Calculated properties

## NbMoSeTe3 (space group No. 156), (0001) in-plane biaxial strain of +3%, no out-of-plane cell relaxation
r2SCAN+rVV10 results
remark: without LO-TO splitting
maximum zone-center phonon frequency (no LO-TO splitting): 277 cm⁻¹

## Ba3Sc2Cu2O5S2 (space group No. 139), -2.25% [001] uniaxial strain
r2SCAN+D3(BJ)-ATM results
remark: without LO-TO splitting
maximum zone-center phonon frequency (no LO-TO splitting): 736 cm⁻¹